Li2ZnGeS4 in I-42m by r2SCAN meta-GGA => density ρ 2.95 g cm⁻³, ΔE vs. competing phases 20 meV/atom, E_coh 3.56 eV atom⁻¹ [expt.: Li2ZnGeS4 (α, orthorhombic): density = 2.922 g/cm³ (calculated from X-ray cell)]
Cu2SiSeS2 in Imm2 by r2SCAN meta-GGA => density ρ 4.45 g cm⁻³, ΔE vs. competing phases 5 meV/atom, E_coh 3.97 eV atom⁻¹
GaAsS3 in Cmc21 by rev-vdW-DF2 => density ρ 3.97 g cm⁻³, ΔE vs. competing phases 70 meV/atom
LiNi2O4 in P4_332 by r²SCAN+U => density ρ 4.82 g cm⁻³, ΔE vs. competing phases -11 meV/atom
MnFeAl in P-3m1, no spin by r2SCAN meta-GGA => density ρ 6.86 g cm⁻³, E_coh 3.65 eV atom⁻¹, electronic density of states at the Fermi level N(E_F) 0.754 per eV per atom
KNa2FeO3 in Pnma by r2SCAN meta-GGA => density ρ 3.07 g cm⁻³, ΔE vs. competing phases -11 meV/atom, E_coh 3.99 eV atom⁻¹
Ti3MoRh in Cmcm by r2SCAN meta-GGA => density ρ 7.34 g cm⁻³, ΔE vs. competing phases 6 meV/atom, E_coh 5.47 eV atom⁻¹, electronic density of states at the Fermi level N(E_F) 0.72 per eV per atom
DyV2Ga4 in I4/mmm by r2SCAN meta-GGA => density ρ 7.81 g cm⁻³, ΔE vs. competing phases -16 meV/atom, electronic density of states at the Fermi level N(E_F) 0.52 per eV per atom